Calculated properties

Compound & Case & Functional & Remark & Result \\
\hline
bare TiN(100) & reaction Mo(CO)6 → Mo(CO)5* + CO* at a full inhibitor layer of ethanol (bound by EtOH → C2H5O* + ½ H2; 6.7 per nm²), less one molecule per cell,, 1.78 nm² cell, gas at 10 Pa & transition-state theory on r2SCAN+rVV10 & not checked against measurements; a product has no bond to the surface, and might desorb; the product can fall back, so it assumes a further step that takes 1 s; with estimated vibrations & log10 of the site-normalized net reaction rate in s⁻¹ at 150 °C, with competing channels neglected -22.1; log10 of the site-normalized net reaction rate in s⁻¹ at 250 °C, with competing channels neglected -20.9; log10 of the site-normalized net reaction rate in s⁻¹ at 350 °C, with competing channels neglected -20.1 \\
clean W(110) & reaction Si2Cl6 → Si2Cl5* + Cl* at a full inhibitor layer of butanethiol (bound by BuSH → C4H9S* + ½ H2; 6.1 per nm²), less one molecule per cell,, surface cell area 1.48 nm² & optB88-vdW//r2SCAN+rVV10 & not checked against measurements; other bonds change too; the inhibitors move aside, over an unknown barrier; the reference layer relaxed to a lower form & reaction energy to the adsorbed products, relative to the separated reactants -0.17 eV \\
a-HfO₂ (6.7 OH/nm²) & reaction O-H* + HfCp(OMe)3 → O-Hf(C5H5)(OMe)2* + MeOH (HfCp(OMe)3 = (cyclopentadienyl)trimethoxohafnium) at a full inhibitor layer of butanethiol (bound by BuSH + OH* → C4H9S* + H2O; 3.3 per nm²), surface cell area 1.19 nm² & r2SCAN+rVV10 & a surface atom is drawn up, over an unknown barrier; an unconfirmed saddle; one patch of a glass that a learned potential made & Bader charge on the reacting H atom in the transition state 0.62 e; Bader charge on the reacting Hf atom in the transition state 2.55 e \\
methylated a-SiO₂ representing SiOCH, with surface densities of 2.8 nm⁻² for Si-CH₃ and 1.4 nm⁻² for OH & reaction O-[C3H9Si]* + Cu(dmap)2 → O-Cu(dmap)* + [C3H9Si]dmap (Cu(dmap)2 = bis(1-dimethylamino-2-propoxo)copper) at a full inhibitor layer of (dimethylamino)trimethylsilane (bound by SiMe3(NMe2) + H* → SiC3H9* + C2H7N; 0.7 per nm²), supercell area 1.45 nm², p_gas = 10 Pa & transition-state theory on optB88-vdW//r2SCAN+rVV10 & not checked against measurements; one patch of a glass that a learned potential made; the slab may have a lower form; with estimated vibrations & log10(k/s⁻¹) from the adsorbed state at 250 °C -2.5 \\
clean Ru(0001) & TiBr4 adsorbed on a full inhibitor layer of (dimethylamino)trimethylsilane (bound by SiMe3(NMe2) → SiC5H14N* + ½ H2; 1.9 per nm²), surface cell area 1.57 nm² & r2SCAN+rVV10 & not checked against measurements; it binds more strongly between the inhibitors; the adsorbed precursor is ionized, so this holds only at about one per cell & adsorption energy for molecular (undissociated) adsorption, negative if favourable -0.98 eV \\
clean Cu(110) & reaction [C4H9S]* + MoCl5 → Cl* + [C4H9S]MoCl4 at a full inhibitor layer of butanethiol (bound by BuSH → C4H9S* + ½ H2; 5.6 per nm²), less one molecule per cell,, surface cell area 1.08 nm² & optB88-vdW//r2SCAN+rVV10 & not checked against measurements; from a constrained structure, not a true saddle; the top may be a constrained point on the way into the layer & energy of the transition state with respect to the separated reactants -0.99 eV \\